Simulation summary

Calculations on BBaO4Sb (Pnma) with r²SCAN yield a highest phonon frequency of 1367 cm-1, a highest longitudinal phonon frequency at gamma of 1367 cm-1, a mean phonon frequency of 418 cm-1, a Debye temperature of the mean phonon frequency of 801 K, a widest phonon gap of 317 cm-1 and a zero point energy of 77.7 meV/atom.